| crystal | space group | functional | result |
|---|---|---|---|
| TiVO4 | Pmn21, No. 31 | HSE | highest V on-site moment magnitude within atom-centered spheres 0.75 μB |
| Ba2TaSe2S2 | I4/mmm, No. 139 | HSE | highest Ta on-site moment magnitude within atom-centered spheres 0.31 μB |
| RaSrCuO3 | C2/m, No. 12 | HSE | highest Cu on-site moment magnitude within atom-centered spheres 0.62 μB |
| Na2MgRh2O6 | C2/m, No. 12 | HSE | highest Rh on-site moment magnitude within atom-centered spheres 0.62 μB; highest O on-site moment magnitude within atom-centered spheres 0.13 μB |
| MnV(P2O7)2 | P1 | HSE | highest Mn on-site moment magnitude within atom-centered spheres 3.35 μB |
| C16H14Ag2CuN6 | C2/c, No. 15 | HSE | highest Cu on-site moment magnitude within atom-centered spheres 0.74 μB |
| V4OF11 | P1 | HSE | highest V on-site moment magnitude within atom-centered spheres 1.53 μB; highest O on-site moment magnitude within atom-centered spheres 0.17 μB |
| Mg6CrO8 | Fm-3m, No. 225 | HSE | highest Cr on-site moment magnitude within atom-centered spheres 1.69 μB |